At the r2SCAN meta-GGA level, RbKCO3 in C2/c shows an average atomic basin volume of rubidium from Bader analysis of 25.3 Å^3, an average atomic basin volume of potassium from Bader analysis of 18.5 Å^3, an average atomic basin volume of carbon from Bader analysis of 3.5 Å^3 and an average atomic basin volume of oxygen from Bader analysis of 17.0 Å^3. At the r2SCAN+rVV10 level, K2Ag2Te3 in Cmcm shows an average atomic basin volume of potassium from Bader analysis of 21.4 Å^3, an average atomic basin volume of silver from Bader analysis of 22.0 Å^3 and an average atomic basin volume of tellurium from Bader analysis of 42.9 Å^3. At the r2SCAN+rVV10 level, K3NaTl2I6 in C2/m shows an average atomic basin volume of potassium from Bader analysis of 22.8 Å^3, an average atomic basin volume of sodium from Bader analysis of 11.0 Å^3, an average atomic basin volume of thallium from Bader analysis of 33.6 Å^3 and an average atomic basin volume of iodine from Bader analysis of 57.8 Å^3. According to r2SCAN meta-GGA, AgFeCr4Se8 in F-43m has an average atomic basin volume of silver from Bader analysis of 22.0 Å^3, an average atomic basin volume of iron from Bader analysis of 14.3 Å^3, an average atomic basin volume of chromium from Bader analysis of 10.8 Å^3 and an average atomic basin volume of selenium from Bader analysis of 27.3 Å^3. According to r2SCAN meta-GGA, Zr2Pt2In in P42/mnm has an average atomic basin volume of zirconium from Bader analysis of 13.7 Å^3, an average atomic basin volume of platinum from Bader analysis of 23.9 Å^3 and an average atomic basin volume of indium from Bader analysis of 22.0 Å^3. According to r2SCAN meta-GGA, Sc6Rh5Ga in Immm has an average atomic basin volume of scandium from Bader analysis of 10.4 Å^3, an average atomic basin volume of rhodium from Bader analysis of 23.9 Å^3 and an average atomic basin volume of gallium from Bader analysis of 21.3 Å^3. According to r2SCAN meta-GGA, Y3FeSn3 in C2/m has an average atomic basin volume of yttrium from Bader analysis of 18.0 Å^3, an average atomic basin volume of iron from Bader analysis of 18.9 Å^3 and an average atomic basin volume of tin from Bader analysis of 34.5 Å^3. According to r2SCAN+rVV10, Ca5YSe6 in C2/m has an average atomic basin volume of calcium from Bader analysis of 13.7 Å^3, an average atomic basin volume of yttrium from Bader analysis of 15.9 Å^3 and an average atomic basin volume of selenium from Bader analysis of 36.3 Å^3. At the r2SCAN meta-GGA level, Pd4Ag3Au2 in C2/m shows an average atomic basin volume of palladium from Bader analysis of 16.0 Å^3, an average atomic basin volume of silver from Bader analysis of 15.2 Å^3 and an average atomic basin volume of gold from Bader analysis of 18.0 Å^3. According to r2SCAN+rVV10, K3PaSn2Te6 in C2/m has an average atomic basin volume of potassium from Bader analysis of 22.7 Å^3, an average atomic basin volume of protactinium from Bader analysis of 22.6 Å^3, an average atomic basin volume of tin from Bader analysis of 26.0 Å^3 and an average atomic basin volume of tellurium from Bader analysis of 48.3 Å^3. According to r2SCAN+U, MnTiO4 in P2/c has an average atomic basin volume of manganese from Bader analysis of 6.6 Å^3, an average atomic basin volume of titanium from Bader analysis of 6.8 Å^3 and an average atomic basin volume of oxygen from Bader analysis of 11.2 Å^3. According to r2SCAN meta-GGA, La2W2N5 in P4/mmm has an average atomic basin volume of lanthanum from Bader analysis of 18.1 Å^3, an average atomic basin volume of tungsten from Bader analysis of 12.4 Å^3 and an average atomic basin volume of nitrogen from Bader analysis of 12.3 Å^3. At the r2SCAN meta-GGA level, Sr2CuGa3 in Fmmm shows an average atomic basin volume of strontium from Bader analysis of 20.3 Å^3, an average atomic basin volume of copper from Bader analysis of 23.6 Å^3 and an average atomic basin volume of gallium from Bader analysis of 28.0 Å^3. At the r2SCAN meta-GGA level, La2CuZnAs2O2 in P-4m2 shows an average atomic basin volume of lanthanum from Bader analysis of 19.7 Å^3, an average atomic basin volume of copper from Bader analysis of 14.6 Å^3, an average atomic basin volume of zinc from Bader analysis of 13.9 Å^3, an average atomic basin volume of arsenic from Bader analysis of 27.2 Å^3 and an average atomic basin volume of oxygen from Bader analysis of 13.2 Å^3. According to r2SCAN meta-GGA, Y6Rh2In in Immm has an average atomic basin volume of yttrium from Bader analysis of 21.3 Å^3, an average atomic basin volume of rhodium from Bader analysis of 32.2 Å^3 and an average atomic basin volume of indium from Bader analysis of 44.3 Å^3. At the r2SCAN meta-GGA level, Sc3FeC4 in Immm shows an average atomic basin volume of scandium from Bader analysis of 9.6 Å^3, an average atomic basin volume of iron from Bader analysis of 12.1 Å^3 and an average atomic basin volume of carbon from Bader analysis of 12.3 Å^3. At the r2SCAN meta-GGA level, Ti2CoIrAs2 in Pm shows an average atomic basin volume of titanium from Bader analysis of 10.1 Å^3, an average atomic basin volume of cobalt from Bader analysis of 13.9 Å^3, an average atomic basin volume of iridium from Bader analysis of 21.4 Å^3 and an average atomic basin volume of arsenic from Bader analysis of 19.6 Å^3. According to r2SCAN meta-GGA, YCu5Ga2 in Immm has an average atomic basin volume of yttrium from Bader analysis of 15.7 Å^3, an average atomic basin volume of copper from Bader analysis of 14.6 Å^3 and an average atomic basin volume of gallium from Bader analysis of 16.2 Å^3. At the r2SCAN meta-GGA level, Na2YHgF8 in P-1 shows an average atomic basin volume of sodium from Bader analysis of 8.0 Å^3, an average atomic basin volume of yttrium from Bader analysis of 12.0 Å^3, an average atomic basin volume of mercury from Bader analysis of 15.7 Å^3 and an average atomic basin volume of fluorine from Bader analysis of 14.4 Å^3. According to r2SCAN meta-GGA, Mg17GaAl11 in Cm has an average atomic basin volume of magnesium from Bader analysis of 8.3 Å^3, an average atomic basin volume of gallium from Bader analysis of 36.1 Å^3 and an average atomic basin volume of aluminum from Bader analysis of 35.7 Å^3. At the r2SCAN meta-GGA level, MoIr2 in Cmcm shows an average atomic basin volume of molybdenum from Bader analysis of 12.0 Å^3 and an average atomic basin volume of iridium from Bader analysis of 15.8 Å^3. At the r2SCAN meta-GGA level, Y2Ir3Si4 in Cmce shows an average atomic basin volume of yttrium from Bader analysis of 13.9 Å^3, an average atomic basin volume of iridium from Bader analysis of 21.6 Å^3 and an average atomic basin volume of silicon from Bader analysis of 13.4 Å^3. According to r2SCAN meta-GGA, GaSi3C3N in Pm has an average atomic basin volume of gallium from Bader analysis of 9.6 Å^3, an average atomic basin volume of silicon from Bader analysis of 4.1 Å^3, an average atomic basin volume of carbon from Bader analysis of 16.2 Å^3 and an average atomic basin volume of nitrogen from Bader analysis of 13.4 Å^3. At the r2SCAN+rVV10 level, Au2SbS2 in C2/m shows an average atomic basin volume of gold from Bader analysis of 24.6 Å^3, an average atomic basin volume of antimony from Bader analysis of 25.3 Å^3 and an average atomic basin volume of sulfur from Bader analysis of 23.3 Å^3. According to r2SCAN meta-GGA, Y2Co12Si7 in P-6 has an average atomic basin volume of yttrium from Bader analysis of 13.4 Å^3, an average atomic basin volume of cobalt from Bader analysis of 12.3 Å^3 and an average atomic basin volume of silicon from Bader analysis of 12.0 Å^3. At the r2SCAN meta-GGA level, Cd2P3I in C2/c shows an average atomic basin volume of cadmium from Bader analysis of 20.3 Å^3, an average atomic basin volume of phosphorus from Bader analysis of 21.7 Å^3 and an average atomic basin volume of iodine from Bader analysis of 39.8 Å^3. At the r2SCAN meta-GGA level, Ca2Rh2Zn3Ga in Cm shows an average atomic basin volume of calcium from Bader analysis of 14.1 Å^3, an average atomic basin volume of rhodium from Bader analysis of 23.2 Å^3, an average atomic basin volume of zinc from Bader analysis of 18.9 Å^3 and an average atomic basin volume of gallium from Bader analysis of 18.3 Å^3. At the r2SCAN+rVV10 level, C11H16N4O in P-1 shows an average atomic basin volume of carbon from Bader analysis of 9.2 Å^3, an average atomic basin volume of hydrogen from Bader analysis of 5.9 Å^3, an average atomic basin volume of oxygen from Bader analysis of 16.1 Å^3 and an average atomic basin volume of nitrogen from Bader analysis of 11.7 Å^3. At the r2SCAN+rVV10 level, Y8Te4Se3S in R-3m shows an average atomic basin volume of yttrium from Bader analysis of 16.6 Å^3, an average atomic basin volume of tellurium from Bader analysis of 39.8 Å^3, an average atomic basin volume of selenium from Bader analysis of 31.5 Å^3 and an average atomic basin volume of sulfur from Bader analysis of 28.3 Å^3. At the r2SCAN+rVV10 level, Ag2HgGeSe4 in I-42m shows an average atomic basin volume of silver from Bader analysis of 23.3 Å^3, an average atomic basin volume of mercury from Bader analysis of 27.1 Å^3, an average atomic basin volume of germanium from Bader analysis of 16.3 Å^3 and an average atomic basin volume of selenium from Bader analysis of 29.7 Å^3. At the r2SCAN meta-GGA level, PtAu2Zn in P4/mmm shows an average atomic basin volume of platinum from Bader analysis of 18.0 Å^3, an average atomic basin volume of gold from Bader analysis of 17.4 Å^3 and an average atomic basin volume of zinc from Bader analysis of 10.8 Å^3. At the r2SCAN meta-GGA level, CeSmN2 in R-3m shows an average atomic basin volume of cerium from Bader analysis of 17.7 Å^3, an average atomic basin volume of samarium from Bader analysis of 16.6 Å^3 and an average atomic basin volume of nitrogen from Bader analysis of 15.2 Å^3.